Calculated properties

| crystal | case | theory | remark | result |
|---|---|---|---|---|
| amorphous-phase Zn2SiO4 | reaction Zn-O + HF → Zn-F + H-O of one molecule with one Zn-O bond, at one 2.04 Å bond picked for a low transition state, with the attacked Zn bonded to 5 O, and the leaving O to 1 Si and 2 Zn at angles of 104° and 125° to the bond, before the molecule comes | r²SCAN+rVV10 | a learned potential made the glass | Bader atomic charge Q of the attacked zinc centre 1.39 e; QTAIM charge of the leaving O atom -1.47 e |
| amorphous-phase ZnSnO3 | reaction Zn-O + H2 → Zn-H + H-O of one molecule with one Zn-O bond, representative Zn–O bond of 1.99 Å, attacked Zn 4-coordinated by O, leaving O bonded to 4 Zn at 90°, 109° and 113° to the bond, product state | r²SCAN+rVV10 | a learned potential made the glass; other bonds change too; reducing the cations instead may be far more favourable | Bader atomic charge Q of the attacked zinc centre 1.18 e; QTAIM charge of the leaving O atom -1.26 e; Bader effective charge of the attacking H atom from the molecule -0.36 e; transferred-H Bader charge 0.60 e |